DFT results

| formula | space group | case | method | remark | result |
|---|---|---|---|---|---|
| Nb4AlC3 | P63/mmc | -0.75% biaxial strain in the (11-20) plane | PET-OMAD-S (machine-learned potential) | - | energy relative to the unstrained cell 1.690 meV/atom; mean in-plane stress, positive in tension -2.830 GPa |
| RuRh | P2/m, monoclinic | +0.75% isotropic strain within the (010) plane | PET-OMAD-S (machine-learned potential) | - | energy relative to the unstrained cell 2.858 meV/atom; mean in-plane stress, positive in tension 4.473 GPa |
| GeSiN2O | Cc, monoclinic | -1% uniaxial strain parallel to [010] | MACE-MPA-0+D3(BJ) (machine-learned potential) | - | energy relative to the unstrained cell 0.606 meV/atom; uniaxial stress, positive in tension -1.492 GPa |
| orthorhombic tridymite (silicon(IV) oxide) | C2221, orthorhombic | +1.5% uniaxial strain parallel to [010] | non-SCC DFTB (tight binding) | - | energy relative to the unstrained cell 0.765 meV/atom; uniaxial stress, positive in tension 1.229 GPa |
| rubidium nickel trichloride | P63/mmc, hexagonal | +1% uniaxial strain parallel to [0001] | PET-OMat-S+D3(BJ) (machine-learned potential) | - | energy relative to the unstrained cell 0.408 meV/atom; uniaxial stress, positive in tension 0.541 GPa |
| LaBiAl2O6 | I-42m, tetragonal | +3.6% isotropic strain within the (001) plane | PBE | - | energy relative to the unstrained cell 23.18 meV/atom; mean in-plane stress, positive in tension 8.829 GPa |
| ZrCl4 | P2/c | -2.4% biaxial strain in the (001) plane | PBE+D3(BJ) | - | energy relative to the unstrained cell 2.964 meV/atom; mean in-plane stress, positive in tension -0.603 GPa |
| 27R-carborundum | - | uniaxial [1-100] strain of +2%, laterally clamped | EDIP (force field) | - | energy relative to the unstrained cell 5.521 meV/atom; uniaxial stress, positive in tension 8.434 GPa |
| ordered Cd0.5Zn0.5Te | P3m1, trigonal | -3% uniaxial strain parallel to [11-20] | bond-order (force field) | - | energy relative to the unstrained cell 3.185 meV/atom; uniaxial stress, positive in tension -1.192 GPa |
| ordered In0.5Ga0.5Se | - | atomically thin sheet, both in-plane lattice constants changed by +1.5% | MACE-MPA-0 (machine-learned potential) | - | energy relative to the unstrained cell 3.590 meV/atom; mean in-plane stress, positive in tension 1.084 N/m |
| NaLa2FeO6 | R-3, rhombohedral | under biaxial strain of +2% in the (11-20) plane, other dimensions fixed | SevenNet-0 (machine-learned potential) | - | energy relative to the unstrained cell 4.617 meV/atom; mean in-plane stress, positive in tension 2.777 GPa |
| GeSc2S2Te2 | - | atomically thin sheet, both in-plane lattice constants changed by -1% | LDA | - | energy relative to the unstrained cell 2.346 meV/atom; mean in-plane stress, positive in tension -1.822 N/m |
| alpha-trigermanium tetranitride | - | +1% isotropic strain within the (0001) plane | r2SCAN | - | energy relative to the unstrained cell 2.529 meV/atom; mean in-plane stress, positive in tension 3.652 GPa |
| zinc-blende aluminum monophosphide | F-43m, cubic | under biaxial strain of +2% in the (001) plane, other dimensions fixed | PET-OMat-S (machine-learned potential) | - | energy relative to the unstrained cell 9.315 meV/atom; mean in-plane stress, positive in tension 3.438 GPa |
| niobium hemicarbide | P-3m1, trigonal | +1.6% isotropic strain within the (0001) plane | MACE-MPA-0 (machine-learned potential) | - | energy relative to the unstrained cell 9.342 meV/atom; mean in-plane stress, positive in tension 6.445 GPa |
| FeCo4 | I4/mmm, tetragonal | -2% uniaxial strain parallel to [100] | MEAM (force field) | - | energy relative to the unstrained cell 3.359 meV/atom; uniaxial stress, positive in tension -4.710 GPa |
| ordered Si0.5Ge0.5 | Ama2, orthorhombic | -0.8% uniaxial strain parallel to [100] | Tersoff (force field) | - | energy relative to the unstrained cell 0.616 meV/atom; uniaxial stress, positive in tension -1.151 GPa |
| AgAlSSe | Cc | -0.75% biaxial strain in the (010) plane | MACE-MPA-0 (machine-learned potential) | - | energy relative to the unstrained cell 0.647 meV/atom; mean in-plane stress, positive in tension -0.583 GPa |
| elemental iron | Fm-3m, cubic | +4.5% isotropic strain within the (110) plane | PBE | doubtful | energy relative to the unstrained cell -11.94 meV/atom; mean in-plane stress, positive in tension 0.900 GPa |
| cubic CsO4Cl | F-43m | +1.6% biaxial strain in the (001) plane | PW91 | - | energy relative to the unstrained cell 0.856 meV/atom; mean in-plane stress, positive in tension 0.391 GPa |
| MoSSe | P-6m2 | -1% uniaxial strain along [0001] | LDA | - | energy relative to the unstrained cell 0.371 meV/atom; uniaxial stress, positive in tension -0.590 GPa |
| PtNiGeSi | Pmn21, orthorhombic | shear strain of +1.5% between the [100] and [010] directions | PET-OMat-S (machine-learned potential) | - | energy relative to the unstrained cell 0.662 meV/atom; shear stress 0.986 GPa |
| Ba2HfReO6 | P4/mmm, tetragonal | shear strain of +3.38% between the [110] and [001] directions | PET-OMat-S (machine-learned potential) | - | energy relative to the unstrained cell 3.819 meV/atom; shear stress 2.586 GPa |
| HfSi2N4 | Pm | -3% uniaxial strain along [010], other dimensions held | PET-OMat-S (machine-learned potential) | - | energy relative to the unstrained cell 12.78 meV/atom; uniaxial stress, positive in tension -11.59 GPa |
| WSeTe | P-6m2 | +1% biaxial strain in the (0001) plane | PBE+D3(BJ) | - | energy relative to the unstrained cell 2.572 meV/atom; mean in-plane stress, positive in tension 1.895 GPa |
| TiSiC2 | P63mc, hexagonal | +0.8% isotropic strain within the (11-20) plane | PET-MAD-S 1.6+D3(BJ) (machine-learned potential) | - | energy relative to the unstrained cell 1.802 meV/atom; mean in-plane stress, positive in tension 3.139 GPa |
| Al3PAsSb | P3m1 | -1.5% biaxial strain in the (0001) plane | r2SCAN | - | energy relative to the unstrained cell 5.496 meV/atom; mean in-plane stress, positive in tension -2.481 GPa |
| GeBiSb3Te7 | P3m1 | -4.5% biaxial strain in the (11-20) plane, other dimensions held | rev-vdW-DF2 | - | energy relative to the unstrained cell 44.28 meV/atom; mean in-plane stress, positive in tension -5.712 GPa |
| gallium monosulfide | - | atomically thin sheet, uniaxial strain of +1% in the sheet plane, transverse to the shortest primitive vector, no Poisson relaxation | PET-MAD-S 1.6 (machine-learned potential) | - | energy relative to the unstrained cell 0.938 meV/atom; uniaxial stress, positive in tension 0.863 N/m |
| wurtzite zinc monosulfide | P63mc, hexagonal | under biaxial strain of +2% in the (10-10) plane, other dimensions fixed | PBE | - | energy relative to the unstrained cell 7.202 meV/atom; mean in-plane stress, positive in tension 2.988 GPa |
| Sn3SiO8 | R-3 | -1.5% biaxial strain in the (10-10) plane | PBE | - | energy relative to the unstrained cell 6.664 meV/atom; mean in-plane stress, positive in tension -6.639 GPa |
| ordered Sn0.25Si0.75S2 | C2, monoclinic | shear strain of +1.8% between the [010] and [001] directions | PBE | - | energy relative to the unstrained cell 0.529 meV/atom; shear stress 0.397 GPa |